Simulation summary

* ZrHfSi₄C₆ [Cm]: HSE06 hybrid DFT density 5.241 g/cm³, mean distance to the nearest neighbour 1.925 Å, lattice constant a 5.562 Å, lattice constant b 9.879 Å, lattice constant c 5.562 Å, β of the conventional cell 109.7 °